Task: estimate the RPBE//r2SCAN+rVV10 result for the etch step F2(g) → F (on a further Si and a further Si) + F (on the site's own Si), with the surface's Si-Si parted (the first reaction of F2 near the Si-Si back bond of (*Si)2SiF2; once the site has reacted with 1 F2) on Si(100)-(2×1):F with one F on each dimer atom (1.18 nm² surface cell) (remark: r2SCAN+rVV10 missed its lab check on barriers; another bond may react more easily; the saddle may be that of another motion).
Answer: forward activation barrier starting from the adsorbed reactant 0.15 eV, transition-state energy relative to the separated reactants 0.31 eV, energy barrier for the back reaction 5.29 eV and maximum energy climb along the reaction path, from any state to a later one 0.31 eV

Task: estimate the RPBE//r2SCAN+rVV10 result for the reaction H* + H* → H2(g) (recombinative desorption) at the two atoms of one dimer (Ge-H and Ge-H) on otherwise clean Si(001)-2×1, with its top three layers of Ge (2.36 nm² surface cell) (remark: r2SCAN+rVV10 missed its lab check on barriers; a higher saddle may lie on the way; other bonds change too; the surface rearranged as it relaxed).
Answer: ΔE‡ 1.73 eV and reverse barrier height with respect to the products in their adsorbed state 1.05 eV

Q: What does RPBE//r2SCAN+rVV10 give for the etch step (*O)2SiF2 + HF(g) + H2O(g) → (*O)SiF3 + *OH + H2O(g) (HF breaking the Si-O back bond, with H2O as the proton's relay) on amorphous SiO2 surface bearing 4.1 OH per square nanometre (four-coordinate silicon site, initial bond distances 1.58 and 1.58 Å to fluorine, 1.59 and 1.61 Å to oxygen, 1.45 nm² cell) (remark: r2SCAN+rVV10 missed its lab check on barriers; one patch of a glass that a learned potential made; one site of one small amorphous model; the reference surface relaxed to a lower form; the surface is metastable, as it has a lower form)?
A: The forward activation barrier starting from the adsorbed reactant is 1.04 eV, the transition-state energy relative to the separated reactants is 0.39 eV and the Ea,rev (from an intermediate) is 0.63 eV.

Task: estimate the optB88-vdW//r2SCAN+rVV10 result for the reaction O-H* + Mo(cht)(CO)3 → O-Mo(CO)3(cht·H)* (Mo(cht)(CO)3 = tricarbonyl(cycloheptatriene)molybdenum) on β-Si3N4(0001) slab carrying 6.0 OH and 6.0 NH surface groups per nm² (1.50 nm² supercell) (remark: r2SCAN+rVV10 missed its lab check on barriers; the slab has a lower form).
Answer: ETS − EIS, with the adsorbed state as initial state (IS) 1.28 eV and transition-state energy relative to the separated reactants 0.37 eV

Task: estimate the r2SCAN+rVV10 result for the reaction SiH2Cl2(g) + H* → SiH2Cl* + HCl(g) (exchange with a surface group; the two bonds swap partners) at a surface Ge atom on (2×1) phase of H-covered Ge(001) (2.56 nm² surface cell) (remark: not checked against measurements).
Answer: surface reaction barrier from the adsorbed reactant, E_act 1.67 eV, transition-state energy relative to the separated reactants 1.38 eV, reverse barrier height with respect to the products in their adsorbed state 1.10 eV and overall barrier height, largest energy difference between any state and a later, higher one, counting desorption 1.67 eV

Task: estimate the HSE06-D3(BJ)//r2SCAN+rVV10 result for the reaction HCOOH → O2CH* + H* (by O-H scission) on a-Al2O3 slab with 7.2 surface OH per nm² (1.11 nm² supercell) (remark: r2SCAN+rVV10 missed its lab check on barriers; includes a surface proton's move; one patch of a glass that a learned potential made; the slab has a lower form).
Answer: ETS − EIS, with the adsorbed state as initial state (IS) 0.30 eV

Task: estimate the rev-vdW-DF2//r2SCAN+rVV10 result for the reaction O-[C4H12NSi]* + Hf(OtBu)4 → O-Hf(OtBu)3* + [C4H12NSi]OtBu (Hf(OtBu)4 = tetrakis(tert-butoxo)hafnium) at a full inhibitor layer of bis(dimethylamino)dimethylsilane (bound by SiMe2(NMe2)2 + H* → SiC4H12N* + C2H7N; 1.7 per nm²), less one molecule per cell, on a-HfO2 slab with 6.7 surface OH per nm² (1.19 nm² supercell) (remark: not checked against measurements; crowded by its periodic images; from a constrained structure, not a true saddle; one patch of a glass that a learned potential made).
Answer: ETS − EIS, with the adsorbed state as initial state (IS) 1.41 eV

Task: estimate the HSE06-D3(BJ)//r2SCAN+rVV10 result for the reaction C2H2(g) → C2H2* (addition to dangling bonds; one C atom bonds to the bare site) at a bare C atom at a step's edge on otherwise H-covered 4H-SiC(0001) with bilayer steps (a neighbouring C bears H, 2.62 nm² cell) (remark: r2SCAN+rVV10 missed its lab check on barriers).
Answer: surface reaction barrier from the adsorbed reactant, E_act 0.31 eV, transition-state energy relative to the separated reactants 0.06 eV, activation energy for the back reaction 1.17 eV and overall barrier height, largest energy difference between any state and a later, higher one 0.31 eV